{"formula": "ScNaV2O7", "sg": "C2", "xc": "hybrid DFT (HSE06)", "average distance between V and its 4 nearest neighbours [Å]": 1.704}